Calculated properties

crystal	symmetry	theory	remark	result
orthorhombic MnAl	Cmcm	PBEsol+SOC	-	net spin moment 1.30 μB/atom
orthorhombic V3In	Cmmm	HSE	doubtful: the cell is unstable against strain in DFT	bulk modulus 154 GPa